Simulation summary

CMoW (P3m1, No. 156) by PBEsol => a-axis lattice constant 3.034 Å, lattice parameter c 4.638 Å
BaSrHfTiO6 (I-4) by PBEsol => a-axis lattice constant 5.691 Å, lattice parameter c 8.078 Å